DFT results

Calculations on the P-vacancy pair (P_Si–Va_Si) in alpha-quartz silica (charge -3, C1 symmetry, local vibrational mode: the 2nd highest of 2 found about its light atoms, mainly a stretch of O-P, in a phonon gap) with HSE06 at r2SCAN's lattice (remark: its lab check passed, but had no case like this; further local modes may be missing) yield a harmonic wavenumber of 983 cm-1.

Calculations on the band of the Ge-H stretch of GeH bonded to Ge and two Si (2 modes per cell) at the reacting site before the step H* + H* → H2(g) (at the two atoms of one dimer (Ge-H and Ge-H)) on otherwise clean Si(001)-2×1 (2.4 nm² cell) with rev-vdW-DF2 yield a harmonic wavenumber (intensity-weighted mean) of 1985 cm-1.